Computed values

At the r²SCAN level, orthorhombic calcium chromium molybdenum oxide (Ca4Cr6MoO16) (space group Fmm2) shows a computed gap between filled and empty bands at the mesh's k-points, which can be wider than the band gap (0 if under 0.1 eV) of 0.62 eV.